Calculated properties

DFT (r2SCAN) predicts that WO2(TeO3) (space group Cc) has a bulk modulus of 51 GPa.

DFT (r2SCAN) gives AgInGa6 (space group Pmm2) a bulk modulus of 61 GPa.